DFT results

| Formula | Symmetry | Method | Mean Ge–neighbor distance (4 nearest neighbors) [Å] |
|---|---|---|---|
| Ge1 O4 Si1 | #5 | DFT (r2SCAN) | 1.745 |